First-principles data

r2SCAN meta-GGA run on CaPd4Ga8 (I4/mmm) finished: absorptive part of the interband relative permittivity at 3 eV = 11, absorptive part of the interband relative permittivity at 5 eV = 7.9
r2SCAN meta-GGA run on MAX-phase Sc₂GaC finished: absorptive part of the interband relative permittivity at 3 eV = 7.0, absorptive part of the interband relative permittivity at 5 eV = 8.1
r2SCAN meta-GGA run on ScIrZn₂ (No. 139) finished: absorptive part of the interband relative permittivity at 3 eV = 22, absorptive part of the interband relative permittivity at 5 eV = 7.2
r2SCAN meta-GGA run on TiCu4Zn (Pmmm) finished: absorptive part of the interband relative permittivity at 3 eV = 13, absorptive part of the interband relative permittivity at 5 eV = 7.3